{"compound": "amorphous HfO2 with 6.7 OH per nm²", "system": "reaction O-H* + HfCl4 → O-HfCl3* + HCl at a full inhibitor layer of 2,2,6,6-tetramethyl-3,5-heptanedione (enol) (bound by Hthd + OH* → C11H19O2* + H2O; 1.7 per nm²), less one molecule per cell,, 1.19 nm² cell, gas at 10 Pa", "method": "transition-state theory on rev-vdW-DF2//r2SCAN+rVV10", "remark": "not checked against measurements; an unconfirmed saddle; one patch of a glass that a learned potential made; with estimated vibrations", "log10 of the net rate per site in s⁻¹, ignoring competing reactions (150 °C)": 4.0, "log10 of the net rate per site in s⁻¹, ignoring competing reactions (250 °C)": 4.1, "log10 of the net rate per site in s⁻¹, ignoring competing reactions (350 °C)": 4.1}
{"compound": "clean Ru(0001)", "system": "reaction [C7H5O]* + HfCp(NMe2)3 → NMe2* + [C7H5O]Hf(C5H5)(NMe2)2* (HfCp(NMe2)3 = (cyclopentadienyl)tris(dimethylamido)hafnium) at a full inhibitor layer of benzaldehyde (bound by benzaldehyde → C7H5O* + ½ H2; 2.5 per nm²), 1.57 nm² supercell, gas pressure 10 Pa", "method": "transition-state theory on r2SCAN+rVV10", "remark": "not checked against measurements; a higher saddle may lie on the way; a surface atom is drawn up, over an unknown barrier; from a constrained structure, not a true saddle; the product can fall back, so it assumes a further step that takes 1 s; with estimated vibrations", "log10 of the net rate per site in s⁻¹, ignoring competing reactions (150 °C)": -32.7, "log10 of the net rate per site in s⁻¹, ignoring competing reactions (250 °C)": -30.4, "log10 of the net rate per site in s⁻¹, ignoring competing reactions (350 °C)": -28.8}
{"compound": "amorphous Si3N4 with 4.3 NH2 and 4.3 NH per 100 Å² of surface", "system": "reaction [C5H7O2]* + Hf(NEtMe)4 → NEtMe* + [C5H7O2]Hf(NEtMe)3 (Hf(NEtMe)4 = tetrakis(ethylmethylamido)hafnium) at a full inhibitor layer of acetylacetone (enol) (bound by Hacac + NH2* → C5H7O2* + NH3; 3.4 per nm²), 1.16 nm² supercell, gas pressure 10 Pa", "method": "transition-state theory on optB88-vdW//r2SCAN+rVV10", "remark": "not checked against measurements; from a constrained structure, not a true saddle; its edge-sharing tetrahedra may be unusually reactive; one patch of a glass that a learned potential made; other bonds change too; the final products' energy is unknown; the slab has a lower form; with estimated vibrations", "log10 of the net rate per site in s⁻¹, ignoring competing reactions (150 °C)": -61.5, "log10 of the net rate per site in s⁻¹, ignoring competing reactions (250 °C)": -50.7, "log10 of the net rate per site in s⁻¹, ignoring competing reactions (350 °C)": -43.3}
{"compound": "a-Al2O3 with a surface OH coverage of 7.2 per nm²", "system": "reaction O-H* + MoCl5 → O-MoCl4* + HCl at a full inhibitor layer of butyl(dimethylamino)dimethylsilane (bound by SiMe2(nBu)(NMe2) + H* → SiC6H15* + C2H7N; 2.7 per nm²), less one molecule per cell,, 1.11 nm² supercell, gas pressure 10 Pa", "method": "transition-state theory on optB88-vdW//r2SCAN+rVV10", "remark": "not checked against measurements; an unconfirmed saddle; one patch of a glass that a learned potential made; the reference layer relaxed to a lower form; the separated products may be too high; the slab has a lower form; with estimated vibrations", "log10 of the net rate per site in s⁻¹, ignoring competing reactions (250 °C)": 0.2, "log10 of the net rate per site in s⁻¹, ignoring competing reactions (400 °C)": -0.2, "log10 of the net rate per site in s⁻¹, ignoring competing reactions (550 °C)": -0.4}
{"compound": "clean TiN(100)", "system": "reaction [C2H6N]* + Mo(PhEt)2 → [C2H6N]Mo(PhEt)* + PhEt (Mo(PhEt)2 = bis(ethylbenzene)molybdenum) at a full inhibitor layer of bis(dimethylamino)dimethylsilane (bound by SiMe2(NMe2)2 → SiC4H12N* + C2H6N*; 1.1 per nm²), 1.78 nm² supercell, gas pressure 10 Pa", "method": "transition-state theory on r2SCAN+rVV10", "remark": "not checked against measurements; a structure isn't fully relaxed; from a constrained structure, not a true saddle; the true top may be higher; with estimated vibrations", "log10 of the net rate per site in s⁻¹, ignoring competing reactions (150 °C)": -17.3, "log10 of the net rate per site in s⁻¹, ignoring competing reactions (250 °C)": -14.4, "log10 of the net rate per site in s⁻¹, ignoring competing reactions (350 °C)": -12.3}
{"compound": "a-SiO2 with a surface OH coverage of 4.1 per nm²", "system": "reaction O-H* + AlMe2(OiPr) → O-AlMe2* + iPrOH (AlMe2(OiPr) = isopropoxodimethylaluminium) at a full inhibitor layer of bis(dimethylamino)dimethylsilane (bound by SiMe2(NMe2)2 + H* → SiC4H12N* + C2H7N; 2.1 per nm²), less one molecule per cell,, 1.45 nm² supercell, gas pressure 10 Pa", "method": "transition-state theory on HSE06-D3(BJ)//r2SCAN+rVV10", "remark": "not checked against measurements; one patch of a glass that a learned potential made; the reference layer relaxed to a lower form; the slab has a lower form; with estimated vibrations", "log10 of the net rate per site in s⁻¹, ignoring competing reactions (150 °C)": 2.8, "log10 of the net rate per site in s⁻¹, ignoring competing reactions (250 °C)": 4.3, "log10 of the net rate per site in s⁻¹, ignoring competing reactions (350 °C)": 4.1}
{"compound": "a-Ta2O5 with a surface OH coverage of 4.7 per nm²", "system": "reaction O-H* + MoO2Cl2 → O-MoO2Cl* + HCl at a full inhibitor layer of bis(dimethylamino)dimethylsilane (bound by SiMe2(NMe2)2 + H* → SiC4H12N* + C2H7N; 3.1 per nm²), less one molecule per cell,, 1.27 nm² supercell, gas pressure 10 Pa", "method": "transition-state theory on HSE06-D3(BJ)//r2SCAN+rVV10", "remark": "not checked against measurements; one patch of a glass that a learned potential made; the slab has a lower form; with estimated vibrations", "log10 of the net rate per site in s⁻¹, ignoring competing reactions (250 °C)": 1.8, "log10 of the net rate per site in s⁻¹, ignoring competing reactions (400 °C)": 1.2, "log10 of the net rate per site in s⁻¹, ignoring competing reactions (550 °C)": 0.9}
{"compound": "clean W(110)", "system": "reaction MoF6 → MoF5* + F* at a full inhibitor layer of bis(dimethylamino)dimethylsilane (bound by SiMe2(NMe2)2 → SiC4H12N* + C2H6N*; 1.3 per nm²), 1.48 nm² supercell, gas pressure 10 Pa", "method": "transition-state theory on r2SCAN+rVV10", "remark": "not checked against measurements; an unconfirmed saddle; other bonds change too; the inhibitors move aside, over an unknown barrier; with estimated vibrations", "log10 of the net rate per site in s⁻¹, ignoring competing reactions (250 °C)": 4.2, "log10 of the net rate per site in s⁻¹, ignoring competing reactions (400 °C)": 4.1, "log10 of the net rate per site in s⁻¹, ignoring competing reactions (550 °C)": 4.1}
{"compound": "a-TiO2 with a surface OH coverage of 4.1 per nm²", "system": "reaction C6H6N* + H2O → aniline + OH* at a full inhibitor layer of aniline (bound by aniline + OH* → C6H6N* + H2O; 2.7 per nm²), 1.46 nm² supercell, gas pressure 10 Pa", "method": "transition-state theory on optB88-vdW//r2SCAN+rVV10", "remark": "r2SCAN+rVV10 missed its lab check on layers' densities and losses; a lower path may exist; one patch of a glass that a learned potential made", "log10 of the net rate per site in s⁻¹, ignoring competing reactions (150 °C)": 3.1, "log10 of the net rate per site in s⁻¹, ignoring competing reactions (250 °C)": 2.6, "log10 of the net rate per site in s⁻¹, ignoring competing reactions (350 °C)": 2.4, "log10 of the net rate per site in s⁻¹, ignoring competing reactions (450 °C)": 2.2}
{"compound": "clean Mo(110)", "system": "reaction C2H3O* + H2 → C2H4O + H* at a full inhibitor layer of acetic acid (bound by AcOH → C2H3O* + O* + ½ H2; 3.9 per nm²), 1.54 nm² supercell, gas pressure 10 Pa", "method": "transition-state theory on r2SCAN+rVV10", "remark": "this method missed its lab check on layers' densities and losses; the loss may only thin the layer", "log10 of the net rate per site in s⁻¹, ignoring competing reactions (150 °C)": -5.8, "log10 of the net rate per site in s⁻¹, ignoring competing reactions (250 °C)": -3.3, "log10 of the net rate per site in s⁻¹, ignoring competing reactions (350 °C)": -1.7, "log10 of the net rate per site in s⁻¹, ignoring competing reactions (450 °C)": -0.6}
{"compound": "4H-SiC(0001) surface with one OH group bonded to each topmost Si", "system": "reaction O-H* + MoOCl4 → O-MoOCl3* + HCl, 0.98 nm² supercell, gas pressure 10 Pa", "method": "transition-state theory on r2SCAN+rVV10", "remark": "this method missed its lab check on sticking probabilities; a higher saddle may lie on the way; an electron probably moves on adsorption; on the hexagonally stacked one of this polytype's two terraces", "log10 of the net rate per site in s⁻¹, ignoring competing reactions (150 °C)": -8.0, "log10 of the net rate per site in s⁻¹, ignoring competing reactions (250 °C)": -6.8, "log10 of the net rate per site in s⁻¹, ignoring competing reactions (350 °C)": -5.9, "log10 of the net rate per site in s⁻¹, ignoring competing reactions (450 °C)": -5.3}
{"compound": "clean Ge(100)-p(2×2) with buckled dimers", "system": "reaction GeCl4 → GeCl3* + Cl*, 1.28 nm² supercell, gas pressure 10 Pa", "method": "transition-state theory on HSE06-D3(BJ)//r2SCAN+rVV10", "remark": "r2SCAN+rVV10 missed its lab check on sticking probabilities; a lower path may exist", "log10 of the net rate per site in s⁻¹, ignoring competing reactions (150 °C)": 3.9, "log10 of the net rate per site in s⁻¹, ignoring competing reactions (250 °C)": 3.4, "log10 of the net rate per site in s⁻¹, ignoring competing reactions (350 °C)": 3.0, "log10 of the net rate per site in s⁻¹, ignoring competing reactions (450 °C)": 2.7}
{"compound": "bare Cu(111)", "system": "reaction OctPO3H2 → C8H18O3P* + H* (by C-H scission; OctPO3H2 = octylphosphonic acid), 1.48 nm² cell, gas at 10 Pa", "method": "transition-state theory on rev-vdW-DF2//r2SCAN+rVV10", "remark": "this method missed its lab check on sticking probabilities; assumes that the H is carried off; crowded by its periodic images; with estimated vibrations", "log10 of the net rate per site in s⁻¹, ignoring competing reactions (150 °C)": -4.7, "log10 of the net rate per site in s⁻¹, ignoring competing reactions (250 °C)": -3.6, "log10 of the net rate per site in s⁻¹, ignoring competing reactions (350 °C)": -3.4, "log10 of the net rate per site in s⁻¹, ignoring competing reactions (450 °C)": -3.3}